adsorbate-free Ru (0001) facet, surface Ru atom (bonded to H and 9 Ru; level with the adsorbate-free surface's top heavy atom) beside intact adsorbed Zr(NEtMe)4, adsorbate coverage of 0.63 per nm² / r²SCAN+rVV10 / Ru–H bond length: 2.07 angstrom / minimum Ru–Ru bond length: 2.55 angstrom / longest Ru–Ru bond length: 2.75 angstrom